First-principles data

[LC-ωPBE + transition-state theory with a kT/h prefactor] Ge dangling bond back-bonded to three Ge atoms near the GeO₂/Ge(111) interface, 1.0 Å into the Ge from interface 1, total charge 0, reaction: Ge• + H2 → Ge-H + H (remark: one path at one site in one model; the released atom ends up bonded, not free; may include a change elsewhere in the stack; not checked against measurements): log10 k_−1 (k_−1 in s⁻¹, reverse step, ZPE-corrected) at 125 °C = -6.2, log10 k_−1 (k_−1 in s⁻¹, reverse step, ZPE-corrected) at 400 °C = 1.8
[r2SCAN] amorphous In-Ga-Zn-O (In:Ga:Zn = 1:4:1), 12 Zn atoms, sample 8, generated by quenching, no defect introduced (remark: not checked against measurements; a learned potential made the glass): average initial-state Zn 1s binding energy shift of the 8 atoms coordinated by 4 O, relative to the average over all Zn atoms = 0.07 eV, average initial-state Zn 1s binding energy shift of the 4 atoms coordinated by 5 O, relative to the average over all Zn atoms = -0.14 eV
[PBEsol] bare Al(111) surface, band of the symmetric Si-C stretch of CH3 bonded to Si (one mode per cell) at the reacting site after the step SiMe3(NMe2) → SiMe3* + NMe2*, in-plane cell area of 1.1 nm² (remark: the product may have lower forms): average bond length for the stretching mode = 1.888 Å
[r2SCAN+rVV10] Si(110), with one H on each top Si atom, etch step (*Si)(*SiH)2SiCl + Cl2(g) → (*SiH)2SiCl2 + *SiCl (Cl2 breaking the Si-Si back bond), 1.25 nm² cell (remark: its k-points omit Γ, so the gap may be too wide): highest occupied level of the slab relative to the vacuum level before reaction = -5.47 eV, LUMO level of the slab before the etch step (E_vac = 0) = -3.39 eV, highest occupied energy level of the slab relative to vacuum after the reaction step and removal of any gaseous product = -5.78 eV, vacuum-referenced energy of the slab's lowest unoccupied state after reaction and desorption of any volatile product = -3.69 eV
[RPBE//r2SCAN+rVV10] otherwise H-covered InN(0001), reaction B(C2H5)3(g) + NH2* → NH(B(C2H5)2)* + C2H6(g) (exchange with a surface group; the two bonds swap partners) at a surface In atom, H on three top atoms in four, a neighbouring In bears H, 1.30 nm² cell (remark: not checked against measurements; the surface rearranged as it relaxed): energy of adsorption before reaction, with negative values for bound states = 0.20 eV, reaction energy ΔE, separated reactants → separated products = -0.44 eV, reaction energy ΔE, separated reactants → adsorbed products (before desorption) = -0.29 eV, desorption energy of the gaseous product = -0.15 eV
[rev-vdW-DF2] reaction Rh(acac)(cod)* → Rh(cod)* + acac* on Rh(211) precovered with 11.2 H per nm², 1.78 nm² cell, acac: acetylacetonate, cod: 1,5-cyclooctadiene (remark: this method missed its lab check on clean surfaces' barriers; the clean surface was searched harder than the layer; only an estimate, as no saddle converged): ETS(covered) − ETS(clean), both relative to the gas phase = 1.34 eV
[r2SCAN-D4//ωB97X-D3(BJ)] protonolysis reaction SiHI₂NH₂(g) + NH₃(g) → SiI₂(NH₂)₂(g) + H₂(g): ΔH_rxn at 298 K = -68.4 kJ mol⁻¹
[optB88-vdW on rev-vdW-DF2 geometries] bare tetragonal SrTiO3(001), TiO2-ended, ordered monolayer of the carboxylic acid C19H38O2 (R-COOH → RCOO* + H*, R = octadecyl, H* on a surface anion), 3.3 × 10¹⁴ molecules/cm², 1 per cell (remark: not checked against measurements): SAM formation energy per molecule vs the unfunctionalized surface and gas-phase precursor (negative if exothermic) = -4.37 eV
[r2SCAN+rVV10] low-cristobalite SiO₂(101) (single-silanol coverage: 4.9 nm⁻²), band of the bend of OH bonded to Hf and Si (mixed with the Si-O stretch of OH bonded to Si; bend of OH bonded to Si; the higher in wavenumber of 2 such; 2 modes per cell) at the reacting site before the step Hf-O-H* + InMe3 → Hf-O-InMe2* + CH4 (earlier: HfCl4 binds at O-H and loses Cl as HCl, then H2O replaces the grafted group's Cl with OH, releasing HCl (three times)), in-plane cell area of 1.6 nm² (remark: not checked against measurements): absolute IR intensity A per cell (E-field perpendicular to the surface) = 17 km/mol
[r2SCAN] m-HfO₂(1̄11) surface, modified from bare by replacing O with 2 Br (0.8 nm⁻²), recoil ejection of HfBr from the surface, HfBr incl. shared ligands, outward surface-normal kick, 6 Hf-O, 1 Br-Hf surface bonds, Hf 2.67 Å below the top atom, 1.31 nm² cell, 0 K (remark: not checked against measurements): unrelaxed removal energy of neutral HfBr (all atoms fixed) = 21.65 eV
[RPBE on r2SCAN geometries] dipalladium silicide (space group P6̄2m, no. 189), Zn replacing Pd, most stable of the symmetry-inequivalent sites, chemical-potential limits from the pure elements or the onset of spontaneous vacancies, other compounds neglected (remark: not checked against measurements): Zn impurity formation energy in the Pd-rich limit, referenced to bulk Zn = 0.73 eV, Zn impurity formation energy in the Si-rich limit, referenced to bulk Zn = -0.26 eV
[LDA on r2SCAN+rVV10 geometries] free-standing β-Ga₂O₃ (100) slab (C2/m phase) with 6 cation layers, orientation referred to a 12.2 × 3.0 × 5.8 Å cell, 2×1 in-plane repeat, clean slab, 2 Zn replacing Ga and 1 O vacancy per 35 Å² lateral cell, dopants in the second cation plane (remark: the same calculation in r2SCAN+rVV10 missed its lab check): ΔE_seg from the slab center, negative if favorable = -0.032 eV per Zn
[r2SCAN on HSE06 geometries] 2H-aluminium nitride, Tc replacing Al, charge +1, spin 1/2, about Cs symmetry, nucleus: Al with 4 N at 1.87 to 1.91 Å, 3.16 Å from the atom with the most spin, mean of 2 alike (remark: the isotropic part lacks core polarization): ²⁷Al Fermi contact coupling A_iso = 17.0 MHz, axial part b of the aluminum-27 hyperfine interaction (A∥ = A_iso + 2b) = 1.79 MHz
[HSE06 on r2SCAN+rVV10 geometries] zb-AlN with 2.08% As on the anion sublattice, fully relaxed Al₄₈N₄₇As supercell (remark: this method missed its lab check): computed band gap (counting any defect levels) = 3.20 eV
[LDA] Co in fcc Ir (at the Σ3 (111)[11̄0] coherent twin STGB), substitutional (Ir replaced), solute loading 3.12 atoms per nm²: Co solute magnetic moment = 1.30 Bohr magnetons
[harmonic transition-state theory on optB88-vdW//rev-vdW-DF2] dissociation of adsorbed TiF₄ into TiF₃* and F* on Al-terminated Al₃Ti(110) bearing 7.1 CH₃ per nm², in-plane cell area 1.4 nm² (remark: the same calculation in rev-vdW-DF2 missed its lab check on clean surfaces' barriers; the surface itself rearranges; the layer rearranges into a lower form than its reference; an adsorbed state may be short-lived; the layer has a lower arrangement that the search missed; counts from the reactant's rearranged layer; the top may be too high, as its layer is in a higher form than the reactant's; the search may have missed a lower arrangement of the layer; the layer is metastable; may be too fast, as any rise to the separated fragments isn't counted): log10 of the forward rate constant in s⁻¹ at 200 °C = -1.7, log10 of the forward rate constant in s⁻¹ at 300 °C = 0.7, log10 of the forward rate constant in s⁻¹ at 400 °C = 2.5
[r2SCAN+rVV10] polar orthorhombic Hf₀.₅Zr₀.₅O₂ (space group 29) with cation-site Zn at 3.12% and compensating O vacancies on 1.56% of the O sublattice, coherent with the (001) plane of the polar phase at +2% biaxial strain, in its own most stable orientation, one SQS supercell (Zr₁₆Hf₁₅ZnO₆₃): effective coordination number of Zn = 4.9, average first-shell bond length of Zn = 2.080 Å, effective coordination number of Hf = 6.6, average first-shell bond length of Hf = 2.134 Å, effective coordination number of Zr = 6.5, average first-shell bond length of Zr = 2.150 Å
[r2SCAN+rVV10] borosilicate glass (Si₃₀B₈O₇₂ model, Si:B = 15:4), reaction B-O + HCl → B-Cl + H-O of one molecule with one B-O bond, one bond selected for low E_product, r = 1.37 Å, θ(B–O–B) = 130°, nearest neighbors of attacked B: 3 O, of leaving O: 2 B (remark: this method missed its lab check on reaction energies; the glass is a bond-switching model): reaction Gibbs energy at 25 °C and 1 bar partial pressure of each gas = 0.15 eV, reaction Gibbs energy at 400 °C and 1 bar partial pressure of each gas = 0.69 eV, reaction Gibbs energy at 900 °C and 1 bar partial pressure of each gas = 1.38 eV
[LAK with a full core hole on r2SCAN geometries] a-InGaO (In:Ga = 1:5), O atom (neighbours Ga at 1.93 Å (which has 4 O), Ga at 1.96 Å (4 O), Ga at 2.00 Å (5 O); 1.98 Å from the defect) at an O vacancy (charge +2; the missing O was bonded to 3 Ga; nearest metals Ga at 1.8 Å, Ga at 2.0 Å, Ga at 2.3 Å, Ga at 2.5 Å and Ga at 3.2 Å), 1 eV line broadening, absolute energy scale set by the measured peak of ZnO (remark: not checked against measurements; a learned potential made the glass; includes a lasting rearrangement of the glass): peak absorption cross section at the oxygen K edge (1st peak out of 2) = 1.44 Mb, X-ray absorption cross-section σ at the 2nd of 2 O K-edge peaks = 0.74 Mb
[PBEsol + harmonic transition-state theory on rescaled r2SCAN geometries and vibrations] single He atom inserted into amorphous TaN, avg. over cells, w/o tunneling (remark: not checked against measurements; one hop may have a higher saddle; an unconverged hop may be higher; the chain of hops may not join up in DFT; mostly host atoms move at a saddle, so the prefactor is poor; for H in metallic glasses such barriers are mostly above the measured ones; a learned potential made the glass; may be off by several orders of magnitude): common logarithm of the diffusion coefficient D (m² s⁻¹) at 25 °C = -57.9, common logarithm of the diffusion coefficient D (m² s⁻¹) at 100 °C = -47.6, common logarithm of the diffusion coefficient D (m² s⁻¹) at 400 °C = -29.4
[r2SCAN with semicore states] a-InZnO (In:Zn = 1:5), O atom (bonded to 4 Zn at 1.99 to 2.20 Å), sample 5, generated by quenching, no defect introduced (remark: such values missed their lab check; a learned potential made the glass): ¹⁷O C_Q = 2.59 MHz
[B3LYP-D4/C-PCM] first intermediate in the aqueous oxidation of the Si-Ge bond of SiF3-Ge(SiH3)3 (a cluster model of SiGe) by peracetic acid, 3 further explicit waters, etchant at 1 mol/L, multistep oxidation; at this point: adduct: distance between the central Si and the leaving Ge = 2.413 Å, Si-O bond length (entering group) = 1.774 Å, new bond–leaving group bond angle = 84 deg
[ωB97M-V/SMD//B3LYP-D4] Int2 (AlCl₂(H₂O)-NH₂ + H₃PO₄, Al–N cleavage, AlN cluster model, aq.), 3 further explicit waters, etchant at 1 mol/L, a path on which the metal first binds the new group; at this point: with the bond whole and a new group other than water on the metal: WBI(Al–N_leaving) = 0.35, charge of the central Al in Knizia's intrinsic atomic orbital scheme = 1.22 e, IAO-derived partial atomic charge on the N being displaced = -0.81 e
[rev-vdW-DF2] reaction Ni(Me-amd)2* → Ni(CH3NC(CH3)NCH2)(Me-amd)* + H* on Al/Ni-terminated NiAl(110) precovered with 1.8 CH3CH(CH2)CH3 per nm², 1.64 nm² cell, Me-amd: N,N'-dimethylacetamidinate (remark: this method missed its lab check on clean surfaces' barriers): activation energy from the adsorbed reactant = 0.98 eV, apparent activation energy relative to the gas-phase reactant = -2.38 eV, ETS(covered) − ETS(clean), both relative to the gas phase = -0.15 eV